{"compound": "F on O's site in a stack of monoclinic HfO2(001) between TiN(111) electrodes", "system": "8.4 Å from the electrode's outer plane at interface 1, in the monoclinic HfO2, at a site bonded to 3 Hf, 6.3×10¹³ per cm²", "method": "LAK", "remark": "one site in one model", "number of electrons transferred from the defect to the electrode (Bader)": -0.05, "net atomic charge of F from Bader analysis [e]": -0.82}
{"compound": "interstitial H in a stack of amorphous HfO2 and amorphous SiO2 between TiN(001) electrodes with 1.7 more O per nm²", "system": "8.5 Å from the electrode's outer plane at interface 1 (with the amorphous HfO2) and 3.7 Å from the boundary between the oxides, in the amorphous HfO2, 8.6×10¹³ per cm²", "method": "LAK", "remark": "one site in one model", "number of electrons transferred from the defect to the electrode (Bader)": -0.42, "net atomic charge of H from Bader analysis [e]": -0.60}
{"compound": "N on O's site in a stack of amorphous SiO2 between TaN(001) electrodes with 4.0 more O per nm²", "system": "9.5 Å from the electrode's outer plane at interface 1, in the amorphous SiO2, at a site bonded to 2 Si, 8.0×10¹³ per cm²", "method": "HSE06 hybrid DFT", "remark": "one site in one model; a level is partly filled, so the charge isn't a whole one", "number of electrons transferred from the defect to the electrode (Bader)": -0.38, "net atomic charge of N from Bader analysis [e]": -2.25}